compound & space group & method & result \\
\hline
Y6Ge2AsSe3 & No. 12 & r²SCAN+rVV10 & Vzz(Ge) 0.80 ×10²¹ V/m²; germanium electric field gradient (EFG) asymmetry parameter 0.22; Ge quadrupolar coupling constant CQ (absolute value) 3.79 MHz; highest zero-field quadrupole resonance frequency of the Ge nuclei 0.628 MHz; Vzz(As) 1.63 ×10²¹ V/m²; arsenic electric field gradient (EFG) asymmetry parameter 0.56 \\
C11H8ClN3O & No. 2 & r²SCAN+rVV10 & Cl quadrupolar coupling constant CQ (absolute value) 68.7 MHz; highest zero-field quadrupole resonance frequency of the Cl nuclei 34.4 MHz \\
La4Ce3YN8 & No. 166 & HSE06 & calculated bandgap 0.00 eV \\
YZrIr & No. 62 & r²SCAN & unscreened Drude plasma energy 2.56 eV; smallest eigenvalue of the unscreened plasma frequency tensor 2.18 eV; lowest plasmon energy 13.65 eV; solar-weighted absorptance of an optically thick sample 50 %; visible transmittance T_vis at a film thickness of 10 nm 31 %; hyperbolic bandwidth 0.00 eV \\
CuAuF6 & No. 148 & r²SCAN & me* (∥ ab) 1.4 m₀; electron mass parallel to the c-axis 0.88 m₀ \\
Co3Pt12Cu & No. 123 & r²SCAN & saturation magnetization 0.46 T; spin polarisation P(EF) -2 % \\
CsGa(SO4)2 & No. 147 & r²SCAN & energy above the ground-state hull 0.0 meV per atom; cohesive energy 4.46 eV per atom; crystallographic density Dx 3.67 g/cm³ \\
La7Pt5 & No. 12 & r²SCAN & elastic stiffness constant C44 4.8 GPa; elastic stiffness constant C55 15.0 GPa; elastic stiffness constant C66 25.6 GPa; elastic stiffness constant C15 -1.7 GPa; elastic stiffness constant C25 2.2 GPa; elastic stiffness constant C35 4.6 GPa \\
KBa2ReO6 & No. 14 & r²SCAN & hole mass along the b-axis 3.9 m₀; mh* (10° from a) 10 m₀; mh* (10° from c*) 20 m₀ \\
SrScPt2 & No. 166 & r²SCAN & colour parameter L* 77; redness (a*) -3; CIELAB b* (+ yellow, − blue) 2; C* value in CIELAB color space 4 \\
SrSnS2 & No. 14 & r²SCAN+rVV10 & Vzz(Sr) 4.08 ×10²¹ V/m²; strontium electric field gradient (EFG) asymmetry parameter 0.29; Sr quadrupolar coupling constant CQ (absolute value) 30.1 MHz; highest zero-field quadrupole resonance frequency of the Sr nuclei 4.98 MHz; Vzz(Sn) -15.8 ×10²¹ V/m²; tin electric field gradient (EFG) asymmetry parameter 0.25 \\
Cu8Al2Ge & No. 12 & r²SCAN & σ_abs/V for a small spherical nanoparticle in water at λ = 400–700 nm 20 μm²/μm³; σ_abs/V for a small spherical nanoparticle in water at λ = 700–1350 nm 2.9 μm²/μm³ \\
LuAgSe2 & No. 19 & HSE06 & calculated bandgap 2.08 eV \\
K3LuV2O8 & P-3m1 & HSE06 & calculated min. direct gap 5.11 eV; calculated E_gap with SO coupling 4.98 eV \\
Ag7Zn5 & No. 12 & r²SCAN & spectral reflectance R(λ) at 450 nm 71 %; spectral reflectance R(λ) at 550 nm 74 %; spectral reflectance R(λ) at 633 nm 81 %; spectral reflectance R(λ) at 650 nm 83 % \\
ZrRhIn & No. 62 & r²SCAN & N(EF) 0.49 per eV per atom \\